r2SCAN predicts that the (-111) surface of Hf3TiO8 (P-1) has a surface energy γ of 1.35 J/m². r2SCAN+rVV10 gives the (101) surface of In2Se2S (I41md) a surface energy γ of 0.50 J/m². r2SCAN predicts that ordered Zr0.75Ti0.25Mn2 (No. 156) has a net spin moment of 0.00 μ_B/atom. r2SCAN predicts that Hf2O (hafnium oxide) (No. 58) has a bulk modulus B of 183 GPa. RPBE predicts that the (100) surface plane of Gd3InN (gadolinium indium nitride) (No. 221) (remark: on the Gd2N side of (100), with the saddle 0.59 eV below the gas) has a RPBE energy barrier for dissociative chemisorption of N2(g) of 0.00 eV. r2SCAN gives the (110) surface plane of L21 SnMnCu2 an electron work function of 4.49 eV. r2SCAN gives ZrV4O12 (zirconium vanadium oxide) (No. 5) an electron self-trapping energy of 0.36 eV and an electron polaron level depth (E_CBM − ε_pol) of 1.17 eV. RPBE gives the (100) surface plane of Gd3InO (gadolinium indium oxide) (No. 221) an E_ads(N) from RPBE of -2.55 eV. r2SCAN predicts that the F_i defect in Zr4MoC5 (zirconium molybdenum carbide) (No. 166) (remark: with one C atom pushed out of its site) has a partial atomic volume of a single added F atom of 18.6 Å^3. HSEsol predicts that AgCu7In8Te16 (silver copper indium telluride) (No. 82) has a net spin moment of 0.00 μ_B/atom. r2SCAN+rVV10 predicts that the (211) surface plane of Nb5Si2As (No. 140) has a surface energy γ of 2.58 J/m². r2SCAN predicts that Dy4Te3S4 (No. 12) has a calculated density of 6.33 g/cm³ and an energy relative to the most stable decomposition products of -1 meV/atom.